Computed values

rhombohedral Zr₈SiC₃ (R-3m, #166) (at 12 GPa) was studied in r2SCAN, where its relative change in volume ΔV/V_0 equals -9.202 %. trigonal Zr₂Nb₃CrN₆ (P3m1, #156) was studied in r2SCAN, where its average DOS within approximately ±0.4 eV of the Fermi level equals 0.390 states/eV per atom, its spin polarisation of the electronic states near the Fermi level equals -1.63 % and its max. atomic spin moment m_s equals 2.506 μB. Within rev-vdW-DF2, rhombohedral NbMoS₂Se₂ (R3m, #160) is found to have a formation energy of -0.95 eV atom⁻¹. Li7Cu (Pmmm) was studied in r2SCAN, where its atomic volume equals 18.1 Å³ per atom. tetragonal MgB₂GeN₄ (I-42m, #121) was studied in HSE06, where its ρ_calc equals 4.318 g/cc, its average nearest-neighbour interatomic distance equals 1.708 Å, its lattice parameter a equals 4.004 Å, its cell length c equals 8.378 Å and its average nearest-neighbor distance at the 4-coordinate B site equals 1.646 Å. Within HSE06, tetragonal Hf₃MnPd₁₂ (P4/mmm, #123) (+4.5% shear, axes [001] and [110]) is found to have a magnetic moment per atom of 0.30 μB per atom. Within PBEsol, trigonal ZnHgSSe (P3m1, #156) ((10-10) biaxial strain, ε = -1.5%) is found to have a cell length c of 6.585 Å, a ρ_calc of 6.650 g/cc, an average nearest-neighbour interatomic distance of 2.394 Å, a shortest Hg–neighbor distance in the first coordination shell of 2.523 Å, a maximum distance from Hg to its first-shell neighbors of 2.614 Å and an out-of-plane strain normal to (10-10) of 1.614 %. AlBiS (Cmc21) was studied in SOGGA, where its atomic volume equals 26.4 Å³ per atom.